LAK on r2SCAN geometries predicts that an O atom (bonded to 1 In and 2 Ga; to 1 In, 2 Ga and 1 Zn without the defect; 3.29 Å from the defect) at an O vacancy holding one H (charge +1; as H on metal; the missing O was bonded to 1 In, 1 Ga and 1 Zn; nearest metals In at 2.1 Å, Zn at 2.4 Å, Ga at 3.3 Å, In at 3.5 Å and Zn at 3.7 Å) in amorphous InGaZnO4 of low density (5.24 g/cm³) (remark: such values missed their lab check; a learned potential made the glass; includes a lasting rearrangement of the glass) has an electric quadrupole coupling constant C_Q of the O-17 nucleus of 3.78 MHz.